First-principles data

| Formula | Case | Functional | Remark | Energy relative to the stoichiometric interface (N2 reference at 0 K, uncorrected) [eV per N added] |
|---|---|---|---|---|
| WZ Al0.67Sc0.33N(0001) between (0001)-oriented ruthenium plates with no voltage across them | 8 cation planes thick, ordered alloy with zigzag chains of the rarer cation, hcp Ru strained to fit the film, abrupt single-domain model, with 1 N added for each outermost cation at its top interface, polarized toward the top interface | LDA on r²SCAN+rVV10 geometries | not checked against measurements; includes any change in the interface's reconstruction | -1.37 |